With OFR2, we obtain for Zr₄Bi₃AsSe₄ (space group Cm, #8) (remark: doubtful: it includes the strain energy of another functional's geometry) a ΔH_mix relative to ZrAsSe (Immm) and ZrBiSe (Immm) of 7.969 meV per atom.